GGA-PBE predicts that AgSbSeTe (space group P3m1) ((0001) in-plane biaxial strain of +1%) has a (0001) out-of-plane strain of -1.012 %. PBE+D3(BJ) predicts that WS2 (space group P6_3/mmc) ((0001) in-plane biaxial strain of -0.8%) has a (0001) out-of-plane strain of 0.265 %.